DFT results

Calculations on the point defect V_Ga in ZB GaAs (charge 0, spin 3/2, about C3v symmetry, nucleus: As with 4 Ga at 2.45 to 2.47 Å, 4.02 Å from the atom with the most spin, mean of 3 alike) with DD-PBE0 on HSE06 geometries (remark: the isotropic part lacks core polarization) yield a Fermi contact hyperfine constant of ⁷⁵As of 10.5 MHz and an axial component T of the As-75 hyperfine tensor (A∥ = a_iso + 2T) of 5.42 MHz.